Computed values

crystal, system, theory, remark, base-10 logarithm of the limiting high-pressure rate constant k_∞ in cm³ molecule⁻¹ s⁻¹ at 100 °C, base-10 logarithm of the limiting high-pressure rate constant k_∞ in cm³ molecule⁻¹ s⁻¹ at 200 °C, base-10 logarithm of the limiting high-pressure rate constant k_∞ in cm³ molecule⁻¹ s⁻¹ at 300 °C, base-10 logarithm of the limiting high-pressure rate constant k_∞ in cm³ molecule⁻¹ s⁻¹ at 400 °C
gas-phase ligand exchange between HfH3(CH3O) and AlH3 to form HfH4 and AlH2(CH3O), -, transition-state theory with Eckart tunneling on r2SCAN-D4//ωB97X-D3(BJ), "not checked against measurements; in ωB97M-V at 300 °C it's limited by the products' separation, so only an upper bound; overstated, as the saddle lies below the reactants; the pair may be trapped as a complex", -21.8, -19.1, -17.3, -16.1
Ta(CH3)3ClF + HF → Ta(CH3)3F2 + HCl (gas-phase protonolysis), -, transition-state theory with Eckart tunneling on PBE0-D3(BJ)//ωB97X-D3(BJ), the same calculation in ωB97M-V missed its lab check on rates, -16.8, -16.1, -15.6, -15.2
the gas-phase ligand exchange W(CH3)6 + AlH3 → WH(CH3)5 + AlH2(CH3), -, transition-state theory with Eckart tunneling on PBE0-D3(BJ)//ωB97X-D3(BJ) (ωB97X-V for some structures), "not checked against measurements; overstated, as the saddle lies below the reactants", -11.1, -11.6, -11.8, -12.0
gas-phase abstraction SiH(N(CH3)2)3 + NH2 → SiH(N(CH2)(CH3))(N(CH3)2)2 + NH3, -, transition-state theory with Eckart tunneling on PBE0-D3(BJ)//ωB97X-D3(BJ), -, -12.4, -12.5, -12.6, -12.6
W(NH2)Cl4 + NH3 → W(NH2)2Cl3 + HCl (gas-phase protonolysis), -, transition-state theory with Eckart tunneling on CCSD(T)//ωB97X-D3(BJ), "the same calculation in ωB97M-V missed its lab check on rates; strong spin-orbit coupling is left out; its basis overbinds saddles with such heavy atoms, so the barrier is probably too low", -17.2, -16.5, -15.9, -15.5
the gas-phase protolysis MoF6 + CH3C(O)OH → Mo(CH3C(O)O)F5 + HF, -, transition-state theory with Eckart tunneling on PBE0-D3(BJ)//ωB97X-D3(BJ), the same calculation in ωB97M-V missed its lab check on rates, -19.3, -18.2, -17.5, -17.0
gas-phase abstraction Ru(cod)(CO)3 + Cl → Ru(cyclo[CH2CH2CHCHCH2CHCHCH])(CO)3 + HCl, "cod: 1,5-cyclooctadiene", transition-state theory with Eckart tunneling on PBE0-D3(BJ)//ωB97X-D3(BJ), "not checked against measurements; in ωB97M-V at 300 °C it's limited by collisions, so only an upper bound; overstated, as the saddle lies below the reactants", -9.4, -9.4, -9.3, -9.3
gas-phase ligand exchange between ScBr3 and SiCl(CH3)3 to form ScBr2Cl and SiBr(CH3)3, -, transition-state theory with Eckart tunneling on PW6B95-D3(BJ)//ωB97X-D3(BJ), "not checked against measurements; overstated, as the saddle lies below the reactants", -14.2, -14.4, -14.5, -14.6
the gas-phase ligand exchange PtH2(CH3)Cp + SiH4 → PtH3Cp + SiH3CH3, -, transition-state theory with Eckart tunneling on ωB97M-V//ωB97X-D3(BJ), "not checked against measurements; part of the path wasn't followed, so the barrier may be higher; a far lower saddle may exist", -39.4, -34.0, -30.4, -27.9
gas-phase protolysis MoO2(acac)2 + N2H4 → MoO2(NH2NH)(acac) + Hacac, "Hacac: acetylacetone (enol), acac: acetylacetonate", transition-state theory with Eckart tunneling on r2SCAN-D4//ωB97X-D3(BJ), the same calculation in ωB97M-V missed its lab check on rates, -16.4, -16.0, -15.8, -15.6
gas-phase reaction CH3CH2SH + SiCl(OSiH3)3 → HCl + Si(OSiH3)3(SCH2CH3), second reactant: a molecular model of a chloride; surface modeled: silica, transition-state theory with Eckart tunneling on ωB97M-V//ωB97X-D3(BJ), not checked against measurements, -32.0, -28.8, -26.6, -25.0
gas-phase silylation Mo((CH3)3CN)2Cl2 + Si2H6 → Mo((CH3)3CN)2(SiH3)Cl + SiH3Cl, -, transition-state theory with Eckart tunneling on PW6B95-D3(BJ)//ωB97X-D3(BJ), not checked against measurements, -30.9, -27.7, -25.6, -24.1